Relaxed structures from a DFT study of atomic N adsorbed on Si-terminated NbSi2(10-12) precovered with 2.0 N per nm²

They can include metastable forms and reference structures, such as a clean host or a free molecule. Learned potentials proposed many of the starting structures, and made any amorphous part.

A slab (N4Nb27Si60), relaxed in rev-vdW-DF2 with the first 45 atoms held:
91
Lattice="14.3393 0 0 -4.658 10.7008 0 0 0 20" pbc="T T F"
Si 10.837 1.617 6
Si 6.56 2.243 6.037
Si -0.275 5.184 6
Si 9.787 5.81 6.037
Si 2.952 8.751 6
Si -1.325 9.377 6.037
Si 13.782 0.504 6.487
Si 2.67 4.071 6.487
Si 5.897 7.638 6.487
Nb 8.364 0.541 6.881
Si 4.105 1.081 6.863
Nb 11.592 4.108 6.881
Si 7.332 4.648 6.863
Nb 0.479 7.674 6.881
Si 10.559 8.215 6.863
Nb 0.284 2.986 7.313
Nb 3.511 6.553 7.313
Nb 6.738 10.12 7.313
Nb 1.702 0.082 7.744
Nb 4.929 3.648 7.744
Nb 8.156 7.215 7.744
Si 9.119 3.031 7.763
Si -1.993 6.598 7.763
Si 1.234 10.165 7.763
Si 12.238 1.901 8.138
Si 1.126 5.468 8.138
Si 4.353 9.035 8.138
Si 6.803 2.023 8.588
Si 2.526 2.649 8.626
Si 10.03 5.59 8.588
Si 5.753 6.216 8.626
Si -1.082 9.157 8.588
Si 8.981 9.783 8.626
Si 9.748 0.911 9.076
Si -1.364 4.478 9.076
Si 1.863 8.045 9.076
Nb 4.331 0.947 9.47
Si 0.071 1.487 9.451
Nb 7.558 4.514 9.47
Si 3.298 5.054 9.451
Nb 10.785 8.081 9.47
Si 6.525 8.621 9.451
Nb 10.589 3.393 9.901
Nb -0.523 6.96 9.901
Nb 2.704 10.526 9.901
Nb 12.007 0.484 10.318
Si 5.106 3.43 10.313
Nb 0.875 4.064 10.329
Si 8.322 7.005 10.327
Nb 4.124 7.629 10.317
Si -2.823 10.575 10.343
Si 8.216 2.286 10.681
Si 11.465 5.843 10.714
Si 0.342 9.427 10.698
Si 1.729 6.591 11.145
Si 2.753 2.435 11.198
Si 12.824 3.064 11.189
Si 5.986 6.035 11.21
Si 4.921 10.18 11.175
Si 9.234 9.57 11.255
Si -2.114 8.479 11.592
Si 5.702 1.292 11.687
Si 8.93 4.886 11.671
Nb 0.275 1.402 12.088
Si 10.369 1.876 12.101
Nb 3.609 4.896 12.118
Nb 6.762 8.563 12.073
Si 2.508 9.044 12.148
Si -0.647 5.524 12.183
Nb 3.373 0.191 12.422
Nb 6.549 3.788 12.46
Nb 9.84 7.306 12.454
Nb 7.954 0.89 12.85
Si 1.298 3.979 12.946
Nb 0.079 8.042 12.867
Si 12.266 0.584 12.998
Nb 11.153 4.595 12.975
Si 4.364 7.622 12.972
Si 7.442 6.24 13.201
Si -3.635 9.8 13.301
Si 3.702 2.5 13.514
N 4.813 3.822 13.482
Si 8.929 3.236 13.61
Si 2.09 6.601 13.579
Si 1.061 10.43 13.632
N 0.404 2.788 13.821
Si 13.009 2.884 13.757
Si 5.092 9.946 13.761
N 6.84 9.925 13.761
N 11.034 6.325 13.914
Si -2.297 7.755 13.953

A slab (N4Nb27Si60), relaxed in rev-vdW-DF2 with the first 45 atoms held:
91
Lattice="14.3393 0 0 -4.658 10.7008 0 0 0 20" pbc="T T F"
Si 10.837 1.617 6
Si 6.56 2.243 6.037
Si -0.275 5.184 6
Si 9.787 5.81 6.037
Si 2.952 8.751 6
Si -1.325 9.377 6.037
Si 13.782 0.504 6.487
Si 2.67 4.071 6.487
Si 5.897 7.638 6.487
Nb 8.364 0.541 6.881
Si 4.105 1.081 6.863
Nb 11.592 4.108 6.881
Si 7.332 4.648 6.863
Nb 0.479 7.674 6.881
Si 10.559 8.215 6.863
Nb 0.284 2.986 7.313
Nb 3.511 6.553 7.313
Nb 6.738 10.12 7.313
Nb 1.702 0.082 7.744
Nb 4.929 3.648 7.744
Nb 8.156 7.215 7.744
Si 9.119 3.031 7.763
Si -1.993 6.598 7.763
Si 1.234 10.165 7.763
Si 12.238 1.901 8.138
Si 1.126 5.468 8.138
Si 4.353 9.035 8.138
Si 6.803 2.023 8.588
Si 2.526 2.649 8.626
Si 10.03 5.59 8.588
Si 5.753 6.216 8.626
Si -1.082 9.157 8.588
Si 8.981 9.783 8.626
Si 9.748 0.911 9.076
Si -1.364 4.478 9.076
Si 1.863 8.045 9.076
Nb 4.331 0.947 9.47
Si 0.071 1.487 9.451
Nb 7.558 4.514 9.47
Si 3.298 5.054 9.451
Nb 10.785 8.081 9.47
Si 6.525 8.621 9.451
Nb 10.589 3.393 9.901
Nb -0.523 6.96 9.901
Nb 2.704 10.526 9.901
Nb 11.998 0.491 10.342
Si 5.104 3.431 10.325
Nb 0.889 4.056 10.343
Si 8.315 7 10.315
Nb 4.115 7.62 10.334
Si -2.792 10.563 10.308
Si 8.248 2.273 10.688
Si 11.467 5.864 10.693
Si 0.34 9.424 10.694
Si 2.764 2.43 11.16
Si 12.845 3.061 11.189
Si 5.991 5.986 11.171
Si 1.733 6.631 11.19
Si 9.213 9.566 11.159
Si 4.965 10.177 11.184
Si 5.705 1.262 11.65
Si 8.982 4.849 11.64
Si -2.174 8.406 11.673
Nb 0.361 1.332 12.047
Nb 3.581 4.904 12.052
Nb 6.805 8.461 12.056
Si 10.444 1.915 12.165
Si -0.675 5.476 12.176
Si 2.56 9.002 12.198
Nb 3.283 0.19 12.452
Nb 9.727 7.328 12.464
Nb 6.542 3.707 12.572
Nb 7.915 0.972 12.897
Nb 11.221 4.462 12.865
Nb 0.066 8.009 12.856
Si 12.387 0.186 13.072
Si 1.289 3.706 13.083
Si 4.507 7.284 13.063
N 1.521 0.155 13.402
N 4.731 3.779 13.416
N 7.966 7.315 13.423
Si 3.486 2.578 13.564
Si 12.849 2.584 13.579
Si 1.622 6.086 13.575
Si 6.688 6.164 13.605
Si -2.201 6.868 13.622
Si 4.85 9.685 13.576
Si 9.921 9.714 13.569
Si 1.017 10.343 13.591
Si 9.136 3.533 13.89
N 7.683 2.654 14.013

A slab (N4Nb27Si60), relaxed in rev-vdW-DF2 with the first 45 atoms held:
91
Lattice="14.3393 0 0 -4.658 10.7008 0 0 0 20" pbc="T T F"
Si 10.837 1.617 6
Si 6.56 2.243 6.037
Si -0.275 5.184 6
Si 9.787 5.81 6.037
Si 2.952 8.751 6
Si -1.325 9.377 6.037
Si 13.782 0.504 6.487
Si 2.67 4.071 6.487
Si 5.897 7.638 6.487
Nb 8.364 0.541 6.881
Si 4.105 1.081 6.863
Nb 11.592 4.108 6.881
Si 7.332 4.648 6.863
Nb 0.479 7.674 6.881
Si 10.559 8.215 6.863
Nb 0.284 2.986 7.313
Nb 3.511 6.553 7.313
Nb 6.738 10.12 7.313
Nb 1.702 0.082 7.744
Nb 4.929 3.648 7.744
Nb 8.156 7.215 7.744
Si 9.119 3.031 7.763
Si -1.993 6.598 7.763
Si 1.234 10.165 7.763
Si 12.238 1.901 8.138
Si 1.126 5.468 8.138
Si 4.353 9.035 8.138
Si 6.803 2.023 8.588
Si 2.526 2.649 8.626
Si 10.03 5.59 8.588
Si 5.753 6.216 8.626
Si -1.082 9.157 8.588
Si 8.981 9.783 8.626
Si 9.748 0.911 9.076
Si -1.364 4.478 9.076
Si 1.863 8.045 9.076
Nb 4.331 0.947 9.47
Si 0.071 1.487 9.451
Nb 7.558 4.514 9.47
Si 3.298 5.054 9.451
Nb 10.785 8.081 9.47
Si 6.525 8.621 9.451
Nb 10.589 3.393 9.901
Nb -0.523 6.96 9.901
Nb 2.704 10.526 9.901
Nb 12.008 0.476 10.317
Si 5.076 3.425 10.319
Nb 0.877 4.062 10.32
Si 8.328 7.013 10.318
Nb 4.116 7.636 10.333
Si -2.813 10.584 10.337
Si 8.2 2.29 10.694
Si 11.472 5.822 10.686
Si 0.354 9.434 10.712
Si 5.985 5.997 11.131
Si 2.756 2.457 11.233
Si 12.823 3.055 11.177
Si 1.729 6.602 11.159
Si 9.251 9.592 11.237
Si 4.934 10.178 11.181
Si -2.089 8.516 11.583
Si 5.714 1.33 11.702
Si 8.919 4.848 11.657
Nb 0.29 1.418 12.095
Si 10.356 1.862 12.084
Nb 3.563 4.948 12.067
Nb 6.807 8.524 12.076
Si 2.537 9.054 12.145
Si -0.659 5.526 12.17
Nb 3.386 0.224 12.397
Nb 6.571 3.756 12.399
Nb 9.721 7.326 12.557
Nb 7.968 0.874 12.853
Si 1.272 4.068 12.94
Nb 0.093 8.046 12.878
Si 12.267 0.577 12.999
Nb 11.135 4.614 12.956
Si 4.47 7.5 13.03
Si 4.206 2.614 13.233
Si -3.563 9.83 13.295
N 7.999 7.248 13.436
Si 6.672 6.117 13.461
Si 8.932 3.22 13.592
Si 2.119 6.641 13.586
Si 1.055 10.44 13.617
Si 5.082 9.906 13.742
N 0.423 2.837 13.798
Si 13.028 2.913 13.753
N 6.828 9.953 13.781
N 11.083 6.343 13.878
Si -2.297 7.798 13.969

A slab (N4Nb27Si60), relaxed in rev-vdW-DF2 with the first 45 atoms held:
91
Lattice="14.3393 0 0 -4.658 10.7008 0 0 0 20" pbc="T T F"
Si 10.837 1.617 6
Si 6.56 2.243 6.037
Si -0.275 5.184 6
Si 9.787 5.81 6.037
Si 2.952 8.751 6
Si -1.325 9.377 6.037
Si 13.782 0.504 6.487
Si 2.67 4.071 6.487
Si 5.897 7.638 6.487
Nb 8.364 0.541 6.881
Si 4.105 1.081 6.863
Nb 11.592 4.108 6.881
Si 7.332 4.648 6.863
Nb 0.479 7.674 6.881
Si 10.559 8.215 6.863
Nb 0.284 2.986 7.313
Nb 3.511 6.553 7.313
Nb 6.738 10.12 7.313
Nb 1.702 0.082 7.744
Nb 4.929 3.648 7.744
Nb 8.156 7.215 7.744
Si 9.119 3.031 7.763
Si -1.993 6.598 7.763
Si 1.234 10.165 7.763
Si 12.238 1.901 8.138
Si 1.126 5.468 8.138
Si 4.353 9.035 8.138
Si 6.803 2.023 8.588
Si 2.526 2.649 8.626
Si 10.03 5.59 8.588
Si 5.753 6.216 8.626
Si -1.082 9.157 8.588
Si 8.981 9.783 8.626
Si 9.748 0.911 9.076
Si -1.364 4.478 9.076
Si 1.863 8.045 9.076
Nb 4.331 0.947 9.47
Si 0.071 1.487 9.451
Nb 7.558 4.514 9.47
Si 3.298 5.054 9.451
Nb 10.785 8.081 9.47
Si 6.525 8.621 9.451
Nb 10.589 3.393 9.901
Nb -0.523 6.96 9.901
Nb 2.704 10.526 9.901
Nb 12.008 0.482 10.312
Si 5.096 3.428 10.31
Nb 0.874 4.055 10.323
Si 8.337 7.014 10.316
Si -2.818 10.576 10.337
Nb 4.121 7.631 10.352
Si 8.217 2.291 10.678
Si 11.472 5.826 10.681
Si 0.363 9.432 10.706
Si 2.746 2.422 11.181
Si 12.813 3.041 11.178
Si 6 6.014 11.167
Si 1.737 6.591 11.152
Si 9.244 9.595 11.237
Si 4.949 10.193 11.169
Si -2.093 8.502 11.584
Si 5.709 1.289 11.676
Si 8.933 4.865 11.657
Nb 0.273 1.401 12.064
Si 10.381 1.825 12.108
Nb 3.578 4.867 12.101
Nb 6.828 8.514 12.055
Si -0.638 5.508 12.186
Si 2.579 9.049 12.189
Nb 3.375 0.191 12.4
Nb 6.536 3.764 12.449
Nb 9.739 7.343 12.549
Nb 7.954 0.893 12.841
Nb 0.109 8.038 12.867
Si 12.194 0.418 12.996
Si 1.254 3.948 12.96
Nb 11.146 4.626 12.95
Si 4.538 7.348 13.097
Si -3.58 9.829 13.302
N 7.97 7.391 13.433
Si 3.645 2.482 13.518
N 4.793 3.756 13.462
Si 8.95 3.232 13.57
Si 6.714 6.178 13.568
Si 2.048 6.516 13.567
Si 4.94 9.756 13.586
Si 1.054 10.425 13.61
Si 12.943 2.778 13.717
N 0.347 2.739 13.806
N 11.076 6.344 13.887
Si -2.286 7.791 13.962

A slab (N4Nb27Si60), relaxed in rev-vdW-DF2 with the first 45 atoms held:
91
Lattice="14.3393 0 0 -4.658 10.7008 0 0 0 20" pbc="T T F"
Si 10.837 1.617 6
Si 6.56 2.243 6.037
Si -0.275 5.184 6
Si 9.787 5.81 6.037
Si 2.952 8.751 6
Si -1.325 9.377 6.037
Si 13.782 0.504 6.487
Si 2.67 4.071 6.487
Si 5.897 7.638 6.487
Nb 8.364 0.541 6.881
Si 4.105 1.081 6.863
Nb 11.592 4.108 6.881
Si 7.332 4.648 6.863
Nb 0.479 7.674 6.881
Si 10.559 8.215 6.863
Nb 0.284 2.986 7.313
Nb 3.511 6.553 7.313
Nb 6.738 10.12 7.313
Nb 1.702 0.082 7.744
Nb 4.929 3.648 7.744
Nb 8.156 7.215 7.744
Si 9.119 3.031 7.763
Si -1.993 6.598 7.763
Si 1.234 10.165 7.763
Si 12.238 1.901 8.138
Si 1.126 5.468 8.138
Si 4.353 9.035 8.138
Si 6.803 2.023 8.588
Si 2.526 2.649 8.626
Si 10.03 5.59 8.588
Si 5.753 6.216 8.626
Si -1.082 9.157 8.588
Si 8.981 9.783 8.626
Si 9.748 0.911 9.076
Si -1.364 4.478 9.076
Si 1.863 8.045 9.076
Nb 4.331 0.947 9.47
Si 0.071 1.487 9.451
Nb 7.558 4.514 9.47
Si 3.298 5.054 9.451
Nb 10.785 8.081 9.47
Si 6.525 8.621 9.451
Nb 10.589 3.393 9.901
Nb -0.523 6.96 9.901
Nb 2.704 10.526 9.901
Nb 12.017 0.48 10.327
Si 5.073 3.43 10.34
Nb 0.877 4.06 10.324
Si 8.332 6.994 10.317
Nb 4.112 7.63 10.308
Si -2.803 10.591 10.329
Si 8.206 2.297 10.692
Si 11.463 5.822 10.679
Si 0.352 9.431 10.712
Si 2.747 2.46 11.245
Si 12.814 3.051 11.178
Si 5.974 6.007 11.206
Si 1.709 6.624 11.183
Si 9.254 9.592 11.231
Si 4.963 10.172 11.157
Si -2.098 8.514 11.586
Si 5.706 1.345 11.696
Si 8.906 4.867 11.673
Nb 0.283 1.418 12.075
Si 10.385 1.851 12.093
Nb 3.522 4.995 12.101
Si -0.697 5.515 12.123
Nb 6.815 8.468 12.087
Si 2.541 9.063 12.176
Nb 3.386 0.225 12.39
Nb 6.598 3.749 12.429
Nb 9.754 7.335 12.525
Nb 7.966 0.889 12.848
Nb 11.138 4.619 12.946
Si 4.478 7.658 12.95
Nb 0.091 8.052 12.885
Si 12.217 0.523 13.009
Si 1.196 4.083 12.956
Si 4.185 2.629 13.252
Si -3.569 9.848 13.286
Si 7.065 6.045 13.459
N 8.035 7.476 13.526
Si 8.954 3.201 13.59
Si 5.302 10.129 13.599
Si 1.048 10.465 13.625
N 0.363 2.811 13.786
Si 12.961 2.854 13.758
N 3.668 6.379 13.793
Si 1.928 6.455 13.765
N 11.081 6.337 13.888
Si -2.315 7.801 13.963

A slab (N3Nb27Si60), relaxed in rev-vdW-DF2 with the first 45 atoms held:
90
Lattice="14.3393 0 0 -4.658 10.7008 0 0 0 20" pbc="T T F"
Si 10.837 1.617 6
Si 6.56 2.243 6.037
Si -0.275 5.184 6
Si 9.787 5.81 6.037
Si 2.952 8.751 6
Si -1.325 9.377 6.037
Si 13.782 0.504 6.487
Si 2.67 4.071 6.487
Si 5.897 7.638 6.487
Nb 8.364 0.541 6.881
Si 4.105 1.081 6.863
Nb 11.592 4.108 6.881
Si 7.332 4.648 6.863
Nb 0.479 7.674 6.881
Si 10.559 8.215 6.863
Nb 0.284 2.986 7.313
Nb 3.511 6.553 7.313
Nb 6.738 10.12 7.313
Nb 1.702 0.082 7.744
Nb 4.929 3.648 7.744
Nb 8.156 7.215 7.744
Si 9.119 3.031 7.763
Si -1.993 6.598 7.763
Si 1.234 10.165 7.763
Si 12.238 1.901 8.138
Si 1.126 5.468 8.138
Si 4.353 9.035 8.138
Si 6.803 2.023 8.588
Si 2.526 2.649 8.626
Si 10.03 5.59 8.588
Si 5.753 6.216 8.626
Si -1.082 9.157 8.588
Si 8.981 9.783 8.626
Si 9.748 0.911 9.076
Si -1.364 4.478 9.076
Si 1.863 8.045 9.076
Nb 4.331 0.947 9.47
Si 0.071 1.487 9.451
Nb 7.558 4.514 9.47
Si 3.298 5.054 9.451
Nb 10.785 8.081 9.47
Si 6.525 8.621 9.451
Nb 10.589 3.393 9.901
Nb -0.523 6.96 9.901
Nb 2.704 10.526 9.901
Nb 12.009 0.49 10.316
Si 5.103 3.428 10.314
Nb 0.875 4.061 10.331
Si 8.327 7.001 10.323
Nb 4.126 7.632 10.312
Si -2.818 10.573 10.335
Si 8.22 2.287 10.681
Si 11.461 5.847 10.712
Si 0.351 9.424 10.701
Si 1.727 6.592 11.146
Si 4.945 10.172 11.147
Si 2.747 2.423 11.191
Si 12.817 3.057 11.188
Si 5.982 6.019 11.205
Si 9.208 9.567 11.273
Si -2.118 8.473 11.593
Si 5.701 1.287 11.679
Si 8.935 4.883 11.674
Nb 6.767 8.522 12.047
Nb 0.273 1.399 12.061
Si 10.389 1.856 12.125
Nb 3.598 4.887 12.124
Si -0.647 5.516 12.192
Si 2.556 9.055 12.211
Nb 3.368 0.187 12.414
Nb 6.55 3.784 12.47
Nb 9.834 7.316 12.45
Nb 7.941 0.904 12.854
Si 4.398 7.539 12.93
Nb 0.085 8.046 12.871
Si 12.216 0.427 12.99
Si 1.271 3.93 12.963
Nb 11.156 4.588 12.966
Si 7.443 6.235 13.192
Si -3.639 9.793 13.278
Si 3.658 2.493 13.518
N 4.798 3.788 13.47
Si 8.937 3.238 13.598
Si 2.063 6.567 13.577
Si 5.194 10.049 13.576
Si 1.046 10.443 13.627
Si 12.945 2.776 13.733
N 0.349 2.733 13.812
N 11.025 6.3 13.924
Si -2.298 7.721 13.945
